First-principles data

Calculations on the reaction C2H6* → 2 CH3* on Si-terminated MnP-type RhSi(011) (axes b < a < c) with r²SCAN+rVV10//rev-vdW-DF2 (remark: the same calculation in rev-vdW-DF2 missed its lab check) yield an activation barrier relative to the adsorbed reactant of 2.23 eV and a saddle-point energy with respect to the gaseous reactant of 1.93 eV.
With optB88-vdW//rev-vdW-DF2, we obtain for the loss of one H atom from adsorbed N2H4 to the Rh(111) surface, leaving NH2NH* and H*, at a NH precoverage of 4.0 per nm² (surface cell area 1.01 nm²) (remark: the same calculation in rev-vdW-DF2 missed its lab check on clean surfaces' barriers) an activation barrier relative to the adsorbed reactant of 0.89 eV, a reverse barrier referenced to the products adsorbed separately of 0.97 eV and a transition-state energy relative to that on the clean surface, both referenced to the gas phase of 0.33 eV.
With optB88-vdW//rev-vdW-DF2, we obtain for the fragmentation of surface-bound Mo(CO)6 into surface-bound Mo(CO)5 and CO on the silicon-terminated (10-11) face of MoSi2 in its hexagonal form (remark: the same calculation in rev-vdW-DF2 missed its lab check) an activation barrier relative to the adsorbed reactant of 0.97 eV and a saddle-point energy with respect to the gaseous reactant of 0.42 eV.
Calculations on the reaction COOH* → CO2* + H* on Al/Sc-terminated Al3Sc(111) with optB88-vdW//rev-vdW-DF2 (remark: the same calculation in rev-vdW-DF2 missed its lab check) yield an activation barrier relative to the adsorbed reactant of 0.74 eV.
Calculations on the reaction Zn(Me-amd)* → Zn* + Me-amd* on Cu(111) (Me-amd: N,N'-dimethylacetamidinate) with r²SCAN+rVV10//rev-vdW-DF2 (remark: the same calculation in rev-vdW-DF2 missed its lab check; the saddle has no imaginary mode on a rigid slab) yield an activation barrier relative to the adsorbed reactant of 0.10 eV.
Calculations on RuO4* dissociation to RuO3* + O* at the (0001) surface of ruthenium with RPBE//rev-vdW-DF2 (remark: it probably has a faster way to split; the saddle is mainly another motion than the bond's breaking; further bonds break past the saddle) yield an activation barrier relative to the adsorbed reactant of 0.22 eV and a saddle-point energy with respect to the gaseous reactant of -2.63 eV.
With optB88-vdW//rev-vdW-DF2, we obtain for the reaction Al(CH3CH(CH2)CH3)Cl2* → AlCl2* + CH3CH(CH2)CH3* on Al/Ir-terminated IrAl(110) (remark: the same calculation in rev-vdW-DF2 missed its lab check; an earlier saddle may be higher) an activation barrier relative to the adsorbed reactant of 0.16 eV and a saddle-point energy with respect to the gaseous reactant of -2.04 eV.
Calculations on the reaction Al(C2H5)3F* → Al(C2H5)2F* + C2H5* on Al-terminated γ-TiAl(110) with optB88-vdW//rev-vdW-DF2 (remark: the same calculation in rev-vdW-DF2 missed its lab check) yield an activation barrier relative to the adsorbed reactant of 0.69 eV.
Calculations on MoCl4(ads) → MoCl3(ads) + Cl(ads) on Mo(110) at an O precoverage of 6.2 nm⁻² (surface cell area 1.12 nm²) with r²SCAN+rVV10//rev-vdW-DF2 (remark: the same calculation in rev-vdW-DF2 missed its lab check on clean surfaces' barriers; the layer rearranges into a higher form than its reference, and a lower one may exist; it may split as it lands) yield an activation barrier relative to the adsorbed reactant of 0.41 eV.
Calculations on the reaction CHNH* → HCN* + H* on Si-terminated PtSi(011) (axes b < a < c) with r²SCAN+rVV10//rev-vdW-DF2 (remark: the same calculation in rev-vdW-DF2 missed its lab check) yield an activation barrier relative to the adsorbed reactant of 1.59 eV.
With rev-vdW-DF2, we obtain for the reaction Ni(tmeda)Cl2* → NiCl2* + tmeda* on Ni-terminated δ-Ni2Si(100) (axes b < a < c) (tmeda: tetramethylethylenediamine) (remark: this method missed its lab check; the path may rise further; only an estimate, as no saddle converged) an activation barrier relative to the adsorbed reactant of 0.23 eV and a saddle-point energy with respect to the gaseous reactant of -2.36 eV.
With RPBE//rev-vdW-DF2, we obtain for Cl atom transfer from adsorbed SiCl2CH3 to the Si-terminated Mo3Si(110) surface, leaving SiClCH3* an activation barrier relative to the adsorbed reactant of 0.39 eV.